Calculated properties

Compound & Space group & System & Theory & Result \\
\hline
Li2BaNb4O8 & P21/m & - & an independent-particle absorption spectrum (r2SCAN+rVV10, shifted to HSE06's gap) & computed optical absorption edge minus bandgap 0.17 eV; optical birefringence at 589 nm 1.509; index of refraction n for 589 nm light 3.25 \\
Ge5S6 & C2/m & - & an independent-particle absorption spectrum (r2SCAN+D4, shifted to HSE06's gap) & computed optical absorption edge minus bandgap 0.09 eV; optical birefringence at 589 nm 0.040; index of refraction n for 589 nm light 2.56 \\
Ge₁₉S₂₂ & Amm2 & - & an independent-particle absorption spectrum (r2SCAN+D4, shifted to HSE06's gap) & computed optical absorption edge minus bandgap 0.11 eV; optical birefringence at 589 nm 0.104; index of refraction n for 589 nm light 2.58 \\
Mg₃As₂I₁₂ & P622 & - & an independent-particle absorption spectrum (r2SCAN, shifted to HSE06's gap) & computed optical absorption edge minus bandgap 0.03 eV; optical birefringence at 589 nm 0.032; index of refraction n for 589 nm light 1.93 \\
AuSi₂P₃ & Cmc2₁ & gap: own, wavelength: 1310, thickness: 500 & DFT (r2SCAN) & computed optical absorption edge minus bandgap 0.33 eV; computed EP at the smallest direct gap 0.36 eV; index of refraction n for 1310 nm light 3.76; optical birefringence at 1310 nm 0.151 \\
α-mercury(I) molybdate & - & - & an independent-particle absorption spectrum (r2SCAN, shifted to HSE06's gap) & computed optical absorption edge minus bandgap 0.12 eV; optical birefringence at 589 nm 0.637; index of refraction n for 589 nm light 2.67 \\
FrH & Pm-3m & - & an independent-particle absorption spectrum (r2SCAN, shifted to HSE06's gap) & computed optical absorption edge minus bandgap 0.05 eV; optical birefringence at 589 nm 0.000; index of refraction n for 589 nm light 1.95 \\
iron(IV) fluoride & Fdd2 & gap: HSE06, wavelength: 193, thickness: 500 & an independent-particle absorption spectrum (r2SCAN+U, shifted to HSE06's gap) & computed optical absorption edge minus bandgap 0.14 eV; index of refraction n for 193 nm light 1.60; optical birefringence at 193 nm 0.283 \\
Al₃GaTe₆ & Pm & gap: HSE06, wavelength: 589, thickness: 500 & an independent-particle absorption spectrum (r2SCAN, shifted to HSE06's gap) & computed optical absorption edge minus bandgap 0.32 eV; index of refraction n for 589 nm light 3.01; optical birefringence at 589 nm 0.195 \\
SrCaO₄ & C2/m & gap: HSE06, wavelength: 589, thickness: 500 & an independent-particle absorption spectrum (r2SCAN, shifted to HSE06's gap) & computed optical absorption edge minus bandgap 0.21 eV; index of refraction n for 589 nm light 1.78; optical birefringence at 589 nm 0.179 \\
Ti₃O₃N₂ & Cmcm & - & an independent-particle absorption spectrum (r2SCAN, shifted to G0W0's gap) & computed optical absorption edge minus bandgap 0.14 eV; optical birefringence at 589 nm 0.387; index of refraction n for 589 nm light 2.77 \\
MoTl₃F₆ & P2₁/c & gap: HSE06, wavelength: 215, thickness: 500 & an independent-particle absorption spectrum (r2SCAN+U, shifted to HSE06's gap) & computed optical absorption edge minus bandgap 0.27 eV; index of refraction n for 215 nm light 1.98; optical birefringence at 215 nm 1.270 \\